Simulation summary

According to optB86b-vdW on r2SCAN geometries, vacancy-mediated migration of Al in rhodium silicide (Pnma, No. 62) (Si-site species + V_Si pair, cell setting with b < a < c) (remark: the same calculation in r2SCAN missed its lab check) has an activation energy of diffusion at a fixed vacancy concentration of 0.83 eV.
At the optB86b-vdW on r2SCAN geometries level, vacancy-mediated migration of In in trimolybdenum silicide (Pm-3n, No. 223) (substituting for Mo, as a complex with a vacant Mo site) (remark: the same calculation in r2SCAN missed its lab check; an upper bound) shows an activation energy of diffusion at a fixed vacancy concentration of 1.68 eV.
According to PBEsol on r2SCAN geometries, Mn migration by the vacancy mechanism in HfC (Fm-3m) (on Hf's site, paired with a vacancy of Hf) (remark: the same calculation in r2SCAN missed its lab check; a lower path may be missing) has an activation energy of diffusion at a fixed vacancy concentration of 3.67 eV.
According to PBEsol on r2SCAN geometries, Bi migration by the vacancy mechanism in NbN (P-6m2) (on N's site, paired with a vacancy of N) (remark: the same calculation in r2SCAN missed its lab check; an upper bound) has an activation energy of diffusion at a fixed vacancy concentration of 3.24 eV.
At the r2SCAN meta-GGA level, vacancy-mediated migration of Li in titanium silicon carbide (P63/mmc, No. 194) (substituting for Si, as a complex with a vacant Si site) (remark: this method missed its lab check) shows an activation energy of diffusion at a fixed vacancy concentration of 0.96 eV.
At the optB86b-vdW on r2SCAN geometries level, vacancy-mediated migration of Mg in divanadium nitride (P-31m, No. 162) (substituting for V, as a complex with a vacant V site) (remark: the same calculation in r2SCAN missed its lab check) shows an activation energy of diffusion at a fixed vacancy concentration of 2.45 eV.
At the r2SCAN meta-GGA level, Si migration by the vacancy mechanism in NbC (Fm-3m) (on C's site, paired with a vacancy of C) (remark: this method missed its lab check) shows an activation energy of diffusion at a fixed vacancy concentration of 2.39 eV.
According to r2SCAN meta-GGA, Ni migration by the vacancy mechanism in TaN (P-62m) (on Ta's site, paired with a vacancy of Ta) (remark: this method missed its lab check; may not be converged with the cell's size) has an activation energy of diffusion at a fixed vacancy concentration of 3.64 eV.
According to PBEsol on r2SCAN geometries, vacancy-mediated migration of La in nickel monoaluminide (Pm-3m, No. 221) (substituting for Al, as a complex with a vacant Al site) (remark: the same calculation in r2SCAN missed its lab check) has an activation energy of diffusion at a fixed vacancy concentration of 1.26 eV.
At the r2SCAN meta-GGA level, Pd migration by the vacancy mechanism in Ru2Al3 (I4/mmm) (on Ru's site, paired with a vacancy of Ru) (remark: this method missed its lab check; an upper bound) shows an activation energy of diffusion at a fixed vacancy concentration of 3.18 eV.
According to RPBE on r2SCAN geometries, Sc migration by the vacancy mechanism in Ti2CN (I41/amd) (an ordered alloy, on Ti's site, paired with a vacancy of Ti) (remark: the same calculation in r2SCAN missed its lab check) has an activation energy of diffusion at a fixed vacancy concentration of 4.21 eV.
At the r2SCAN meta-GGA level, vacancy-mediated migration of Sb in copper dialuminide (I4/mcm, No. 140) (substituting for Al, as a complex with a vacant Al site) (remark: this method missed its lab check; an upper bound) shows an activation energy of diffusion at a fixed vacancy concentration of 0.46 eV.
According to PBEsol on r2SCAN geometries, vacancy-mediated migration of Ge in vanadium nitride (P-6m2, No. 187) (substituting for N, as a complex with a vacant N site) (remark: the same calculation in r2SCAN missed its lab check; a structure wasn't relaxed in its final electronic state) has an activation energy of diffusion at a fixed vacancy concentration of 3.16 eV.
According to optB86b-vdW on r2SCAN geometries, vacancy-mediated migration of Fe in molybdenum disilicide (I4/mmm, No. 139) (substituting for Mo, as a complex with a vacant Mo site) (remark: the same calculation in r2SCAN missed its lab check; may not be converged with the cell's size; an upper bound) has an activation energy of diffusion at a fixed vacancy concentration of 5.67 eV.
At the RPBE on r2SCAN geometries level, vacancy-mediated migration of Ru in niobium disilicide (P6222, No. 180) (substituting for Nb, as a complex with a vacant Nb site) (remark: the same calculation in r2SCAN missed its lab check; an upper bound) shows an activation energy of diffusion at a fixed vacancy concentration of 4.54 eV.
At the r2SCAN meta-GGA level, vacancy-mediated migration of Na in dinickel silicide (Pnma, No. 62) (Ni-site species + V_Ni pair, cell setting with b < a < c) (remark: this method missed its lab check) shows an activation energy of diffusion at a fixed vacancy concentration of 1.22 eV.